Simulation summary

[r²SCAN+U] CrF3 (R-3c): shear modulus G = 47 GPa, elastic modulus (E) = 105 GPa
[r2SCAN meta-GGA] MgZnTi2O6 (R3): shear modulus G = 81 GPa, elastic modulus (E) = 211 GPa
[r2SCAN meta-GGA] FeCoSi (Pnma): shear modulus G = 49 GPa, elastic modulus (E) = 136 GPa
[r2SCAN meta-GGA] Hf2CBi (R-3m): shear modulus G = 41 GPa, elastic modulus (E) = 111 GPa
[r²SCAN+rVV10] In4SnSe4 (Pa-3): shear modulus G = 16 GPa, elastic modulus (E) = 40 GPa
[r²SCAN+rVV10] La3SnSi (Cmmm): shear modulus G = 31 GPa, elastic modulus (E) = 78 GPa
[r2SCAN meta-GGA] LiYMo2O8 (P-1): shear modulus G = 27 GPa, elastic modulus (E) = 68 GPa
[r²SCAN+rVV10] Ca2VN3 (C2/c): shear modulus G = 57 GPa, elastic modulus (E) = 145 GPa
[r2SCAN meta-GGA] LuCu4Al8 (I4/mmm): shear modulus G = 73 GPa, elastic modulus (E) = 180 GPa
[r2SCAN meta-GGA] La2PtCu3 (Fmmm): shear modulus G = 13 GPa, elastic modulus (E) = 38 GPa
[r2SCAN meta-GGA] BaPd5P3 (Cmcm): shear modulus G = 44 GPa, elastic modulus (E) = 117 GPa
[r2SCAN meta-GGA] Sr2Ir2Ge (Immm): shear modulus G = 37 GPa, elastic modulus (E) = 97 GPa
[r2SCAN meta-GGA] W5Si3-type Cr5Si3: shear modulus G = 124 GPa, elastic modulus (E) = 287 GPa
[r2SCAN meta-GGA] Fe4Ir (I4/m): shear modulus G = 88 GPa, elastic modulus (E) = 230 GPa
[r2SCAN meta-GGA] Sr2As2O7 (C2/m): shear modulus G = 27 GPa, elastic modulus (E) = 73 GPa
[r²SCAN+rVV10] Tl2MnSnTe4 (I-42m): shear modulus G = 15 GPa, elastic modulus (E) = 37 GPa